- Fe3Al (space group Fm-3m), +3.6% biaxial strain in the (111) plane: HSE06 hybrid DFT atomic volume 13.3 A^3/atom
- PdCu$_{2}$Ga (space group No. 123): HSE06 hybrid DFT single-crystal elastic constant C13 123.8 GPa, single-crystal elastic constant C33 170.7 GPa, single-crystal elastic constant C44 66.70 GPa, Poisson's ratio (Hill) 0.358, v$_{L}$ (polycrystal) 4.611 km/s, transverse wave speed c$_{T}$ in a polycrystalline solid 2.166 km/s
- MgY$_{3}$C (space group No. 221), +2% uniaxial strain along [110]: DFT (PBEsol) DOS within ~0.2 eV of E$_{F}$ 1.361 states/eV per atom, strain-induced change in total energy 2.353 meV per atom, uniaxial normal stress (compression negative) 1.766 GPa
- MgLaCuGa$_{2}$ (space group No. 119): MACE-MPA-0 (machine-learned potential) atomic volume 20.9 A^3/atom
- Pb2HfZrO6 (space group Imm2): MACE-MPA-0 (machine-learned potential) atomic volume 16.0 A^3/atom
- IrCo4 (space group R-3m): r²SCAN+rVV10 (remark: doubtful: it includes the strain energy of another functional's geometry) enthalpy of formation 0.05 eV/atom
- Mo$_{2}$SnN (space group No. 194): r²SCAN+SOC atomic volume 14.8 A^3/atom
- Ti$_{4}$Pt$_{4}$SnSi$_{3}$ (space group No. 215): r2SCAN meta-GGA directionally averaged hole effective mass (harmonic mean) 0.685 m_0, Hill shear modulus 73.71 GPa, modulus of elasticity (Hill average) 193.5 GPa, ω$_{max}$(Γ) of the simulation cell 357.1 cm-1, TiPtSn–TiPtSi mixing energy (F-43m endmembers as reference) 22.13 meV per atom, Poisson's ratio (Hill) 0.312
- Mg$_{3}$Hf$_{2}$ZrPd$_{6}$ (space group No. 71): r2SCAN meta-GGA DOS within ~0.4 eV of E$_{F}$ 0.567 states/eV per atom
- β-Si$_{3}$N$_{4}$, +1.12% shear strain between [0001] and [1-100]: GFN1-xTB (tight binding) strain-induced change in total energy 0.318 meV per atom, τ 0.802 GPa
- AgCuSb (space group P4/nmm): HSE12 calculated VBM–CBM gap 0.00 eV
- Pt$_{5}$SnP (space group No. 123): HSEsol atomic volume 15.4 A^3/atom
- Ag$_{5}$Sn (space group No. 189): DFT (PBEsol) lowest q = 0 optical phonon frequency ν$_{opt}$ (minus sign if imaginary) 67.55 cm-1
- In$_{4}$NPAs$_{2}$ (space group No. 38): DFT (PBEsol) enthalpy of formation -0.01 eV/atom
- K2Li2SeTe (space group P4mm): HSE06 hybrid DFT calculated direct band gap 3.243 eV
- Cu2HgSnSe3Te (space group Cm), -1% biaxial strain in the (010) plane: r²SCAN+D3(BJ)-ATM calculated VBM–CBM gap 0.00 eV
- Ti2In2N (space group R-3m): AM05 atomic volume 16.1 A^3/atom
- MgYLu$_{2}$O (space group No. 123), on the lattice of MgYSc2O: HSEsol DOS within ~0.2 eV of E$_{F}$ 0.386 states/eV per atom
- ilmenite-type ZnSnO3 (space group R-3): rigid-ion Morse (force field) atomic volume 11.2 A^3/atom
- Au$_{2}$Cd$_{3}$ (space group No. 164): DFT (PBEsol) DOS within ~0.2 eV of E$_{F}$ 0.333 states/eV per atom
- NiCu$_{2}$Ag (space group No. 10): PET-OMat-S (machine-learned potential) transverse wave speed c$_{T}$ in a polycrystalline solid 2.277 km/s, Θ$_{D}$ (elastic) 323.6 K
- Ba$_{3}$CaH$_{4}$N$_{4}$ (space group No. 107): PBEsol+D3 enthalpy of formation -0.95 eV/atom
- TiSi$_{3}$C$_{4}$ (space group No. 38): PBEsol on HSE06 bands + SOC isotropically averaged electron mobility μ$_{e}$ at 300 K 649.9 cm2/V·s, electron mobility along the stress direction at 300 K 503.8 cm2/V·s
- SrPdCd (space group No. 187): BLYP calculated VBM–CBM gap 0.00 eV
- MgZn$_{3}$Se$_{4}$ (space group No. 6): PBEsol+D3(BJ) average electron effective mass 0.12 m_0
- Y$_{2}$InCu$_{3}$ (space group No. 99): DFT (PBEsol) single-crystal elastic constant C33 134.0 GPa, single-crystal elastic constant C44 42.23 GPa, direction-averaged Drude plasma frequency 4.010 eV, ω$_{p}$ (basal plane) 4.474 eV, Drude plasma energy ħω_p along the c axis 2.863 eV, (ρλ)_avg over directions 14.55 10⁻¹⁶ Ω m²
- MgCdSe$_{2}$ (space group No. 8): SCAN (remark: doubtful: it includes the strain energy of another functional's geometry) CdSe–MgSe mixing energy (F-43m endmembers as reference) 0.788 meV per atom
- TiV$_{2}$Co$_{6}$Sn$_{3}$ (space group No. 71), at 8 GPa: PET-OMat-S (machine-learned potential) lowest q = 0 optical phonon frequency ν$_{opt}$ (minus sign if imaginary) 95.61 cm-1
- AgGaSeTe (space group No. 9), at 6 GPa: MACE-MPA-0 (machine-learned potential) (remark: doubtful: this method may have relaxed the cell to another structure than the given one; without LO-TO splitting) highest-frequency Γ mode without LO–TO splitting 248 cm-1
- K2PF5 (space group I4mm): SevenNet-l3i5 (machine-learned potential) incompressibility 20 GPa
- BeZn$_{3}$STe$_{3}$ (space group No. 160): r2SCAN meta-GGA mass per unit volume 5.224 g/cm3, ⟨d$_{NN}$⟩ 2.379 Å, lattice parameter a 8.249 Å, unit cell dimension c 10.03 Å, average distance from the Be site to its 4 nearest neighbors 2.404 Å
- NaBi2TaO6 (space group R3), +3% biaxial strain in the (10-10) plane: DFT (PBEsol) (remark: without LO-TO splitting) highest-frequency Γ mode without LO–TO splitting 705 cm-1